Calculated properties

* an extra Bi atom in hydrogenated amorphous silicon nitride (SiN:H) with 20% H, Fermi level at mid-gap: DD-PBE0 on r²SCAN geometries (remark: not checked against measurements; the glass is a bond-switching model; no lower charge was tried) energetically favoured charge state 0.00 e
* interstitial Ca in amorphous TiO2, EF at midgap: r²SCAN+rVV10 on r²SCAN geometries (remark: not checked against measurements; a learned potential made the glass) energetically favoured charge state 2 e
* interstitial Ag in amorphous La2Si2O7, EF at midgap: DFT (r2SCAN) (remark: not checked against measurements; a learned potential made the glass) energetically favoured charge state 1 e
* interstitial Co in amorphous Al2SiO5, EF at midgap: HSE06 on r²SCAN geometries (remark: not checked against measurements; a learned potential made the glass) energetically favoured charge state 2 e
* added nickel atom in amorphous SiO2 of low density, EF at midgap: DFT (r2SCAN) (remark: not checked against measurements; the glass is a bond-switching model; a higher charge may be more stable) energetically favoured charge state 1 e
* silicon carbide (SiC) (space group F-43m), C-site Si in the core of the 90° C-core Shockley partial, Burgers vector 1/6⟨112⟩, line along ⟨110⟩, glide plane (111), core structure: glide set, with the double-period reconstruction, one defect per 12.3 Å of line: HSE06 on r²SCAN geometries (remark: not checked against measurements) thermodynamically stable defect charge state at the core, midgap Fermi level 0.00 e, most stable charge state in the bulk with the Fermi level at mid-gap 0.00 e, charge transition level ε(+2/+1) at the dislocation core, relative to the bulk VBM 0.75 eV, charge transition level ε(+1/0) at the dislocation core, relative to the bulk VBM 0.78 eV, ε(+1/0) − E_VBM in the bulk 0.32 eV
* interstitial Mg in a-C:H (36 at.% H), EF at midgap: PBEsol on r²SCAN geometries (remark: not checked against measurements; the glass is a bond-switching model; no lower charge was tried) energetically favoured charge state 0.00 e